Calculated properties

surface-hydroxylated m-HfO2(-111) (2.3 OH_t and 2.3 OH_br per nm²) by PBEsol ΔSCF on r2SCAN+rVV10 geometries (remark: its lab check passed, but had no case like this; its calibration, in a metal, may not carry over) -> interior Hf 4f7/2 BE (depth ≈ 5 Å, vs. E_vac, one-point calibration to experiment) 20.97 eV